B at the [1-10] Σ11 (332) symmetric tilt grain boundary in bcc W, one solute atom per 0.94 nm² / RPBE (remark: the same calculation in r2SCAN missed its lab check) / segregation energy from interstitial solution in bulk tungsten to the energetically most favourable site (negative if bound) -2.74 eV